Crystal	Symmetry	Case	Functional	Remark	Result
RhNiLiO4	#74	-	PBE+U	-	largest local spin magnetic moment μ_spin 1.580 μB
W3Ti2HfN6	#156	biaxially strained by +2% in the (0001) plane	PBEsol	-	volume 10.3 A^3/atom
Hf2CaPbO6	#123	-	PBE	-	me* 0.63 m₀
BaPbZr2S6	P4/mmm	-	PBEsol	-	density ρ 4.895 g/cc; average nearest-neighbour interatomic distance 2.678 Å; unit-cell edge length a 4.962 Å; length of lattice vector c 9.912 Å; ⟨d⟩ from the Zr site to its 6 NNs 2.480 Å
CdHgSTe	Pmm2	-1% biaxial strain in the (001) plane	PBE	-	ΔE vs. the undeformed cell 0.893 meV/atom; mean in-plane stress (negative in compression) -0.416 GPa
Sn6SiO8	#186	-	PBE	-	calculated band-gap energy 1.66 eV
GeSiCSn	P3m1	+1.6% biaxial strain in the (0001) plane	PBE	-	lattice strain Δd/d0 of the (0001) planes -0.475 %
Sb2Te3	#62	-2.4% [001] uniaxial strain	PBE+D3(BJ)	doubtful: the gap is so narrow that the bands may be inverted	me* 0.08 m₀
Zr3NbO8	#139	under 1.5 GPa pressure	r2SCAN	-	volume 10.7 A^3/atom
Mo4SeTe7	#156	-	PBE	doubtful	me* 0.84 m₀
Al6La	#221	-	r2SCAN	doubtful: the average over energy may be far from the value at the Fermi level itself, and can even change the other way	N(E) within ~0.2 eV of EF 2.275 states/eV per atom
AlGaIn2N4	#8	uniaxially strained by +2.25% along [100], zero transverse strain	BLYP	-	mh* (harmonic average over directions) 0.283 m₀
Sn2CoMn	#225	biaxially strained by -1.6% in the (111) plane	WC	not the ground state	calculated band-gap energy 0.00 eV
GeSb2Se2Te2	-	sheet, +1.5% uniaxial strain along a shortest lattice vector, other dimensions held	HSE06@PBE	doubtful	EA 5.44 eV
CoMo2	#140	-	SevenNet-0 (machine-learned potential)	-	single-crystal elastic constant C44 34.96 GPa; Poisson's ratio (Voigt–Reuss–Hill average) 0.424; aggregate compressional wave velocity VP 5.347 km s⁻¹; polycrystalline shear wave velocity 1.947 km s⁻¹; Debye temperature from elastic constants 271.8 K
LuGdO3	#156	keeping the LaLuO3 lattice	HSE06	-	calculated band-gap energy 5.04 eV